CuAu-ordered Ga2PAs [P-4m2] / PBEsol (remark: without LO-TO splitting) / top zone-centre optical mode: 344 cm^-1
orthorhombic ordered In0.25Ga0.75As [No. 38] / PBE / a-axis length: 4.138 Å / unit-cell parameter b: 8.294 Å / c-axis length: 11.74 Å / mass density: 5.141 g/cm^3 / average nearest-neighbor distance: 2.512 Å
cubic barium titanate / GW (G0W0@PBE) / calculated energy gap: 3.04 eV; vs measured: band gap 3.41 eV (thermal gap from high-temperature equilibrium conductivity (above 600 C), conductivity minimum vs PO2)
Sr3Nb2S7 [C2/m], at 2 GPa / PBE (remark: doubtful) / density of states within about 0.4 eV of the Fermi energy: 0.268 states/eV per atom
tetragonal TiNbRu2 [No. 123] / PBEsol / elastic stiffness coefficient c13: 194.8 GPa / elastic stiffness coefficient c33: 341.0 GPa / elastic stiffness coefficient c44: 92.02 GPa
orthorhombic ordered GaAs0.25Sb0.75 [No. 42], Amm2 ordered phase, 50% dissimilar pairs / PBE / energy relative to the ordered Pmm2 structure: -2.505 meV atom⁻¹
orthorhombic WRu3O8 [No. 47] / PET-MAD-S 1.6 (machine-learned potential) / G_VRH: 94.73 GPa / VRH Young's modulus: 251.6 GPa / ν_VRH: 0.328 / polycrystalline longitudinal elastic wave velocity vl: 6.812 km s⁻¹ / transverse sound velocity vt of the polycrystalline aggregate: 3.446 km s⁻¹ / Debye temperature from elastic wave velocities: 522.4 K
ScGa3O6 [Cm], +3% biaxial strain in the (001) plane / r2SCAN / cell volume per atom: 11.1 Å³ per atom
orthorhombic ordered AgCl0.5Br0.5 [No. 38] / PBEsol / a-axis length: 3.828 Å / unit-cell parameter b: 3.751 Å / c-axis length: 11.79 Å / mass density: 6.497 g/cm^3 / average nearest-neighbor distance: 2.742 Å
monoclinic Mo4Nb2N3 [No. 12] / PBE / mass density: 8.857 g/cm^3 / average nearest-neighbor distance: 2.096 Å / a-axis length: 5.223 Å / unit-cell parameter b: 8.973 Å / c-axis length: 4.894 Å / ∠(a, c) of the conventional cell: 90.88 degrees
CrMoB2 [I-4m2] / r2SCAN / density of states within about 0.2 eV of the Fermi energy: 0.506 states/eV per atom
hexagonal phosphorus pentafluoride (PF5) [No. 194], fixed AsF5 cell / optB88-vdW (remark: doubtful) / directionally averaged hole effective mass (harmonic mean): 9.181 m_e
monoclinic SnPtS4 [No. 10], ε_biax = -1% in the (001) plane / HSE06@PBE / calculated lowest direct band-gap energy E_dir: 1.633 eV
PbGeCO6 [P2], at 2.5 GPa / HSE06 / calculated energy gap: 2.51 eV
orthorhombic MgCoF4 [No. 65] / revTPSS / magnetic moment per atom: 0.50 μB per atom
cubic LiMn2Te4 [No. 227], non-spin-polarized / LDA (remark: doubtful) / density of states within about 0.4 eV of the Fermi energy: 1.687 states/eV per atom
tetragonal Hf2ZrCN2 [No. 139] / MACE-MPA-0 (machine-learned potential) / G_VRH: 165.9 GPa / VRH Young's modulus: 414.3 GPa / elastic stiffness coefficient c11: 484.4 GPa / elastic stiffness coefficient c12: 173.2 GPa / elastic stiffness coefficient c13: 153.6 GPa / elastic stiffness coefficient c33: 547.5 GPa
orthorhombic Fe3Co4Pt5 [No. 47] / PBE / cell volume per atom: 13.4 Å³ per atom
tetragonal ordered Zn0.5Cd0.5Te [No. 115] / PBE+D3(BJ) / cell volume per atom: 31.3 Å³ per atom
hexagonal MnFeSn [No. 194] / r2SCAN / density of states within about 0.2 eV of the Fermi energy: 1.078 states/eV per atom / DOS spin polarization near EF: -75.21 % / highest spin magnetic moment among all atomic sites: 3.499 μB
α-Cs3Sb2Cl9 [P321], at 2 GPa / PBEsol / volume strain εV: -10.61 %
Mn5Si3 [P63/mcm], -1.5% biaxial strain in the (0001) plane / PBEsol / strain perpendicular to the (0001) plane: 1.080 %
orthorhombic Mg2CdWO6 [No. 44] / PET-OMAD-S (machine-learned potential) / cell volume per atom: 14.8 Å³ per atom
monoclinic ordered Hf0.125Ti0.875Si [No. 8] / r2SCAN / a-axis length: 10.05 Å / unit-cell parameter b: 7.304 Å / c-axis length: 6.563 Å / mass density: 5.088 g/cm^3 / average nearest-neighbor distance: 2.483 Å / ∠(a, c) of the conventional cell: 90.29 degrees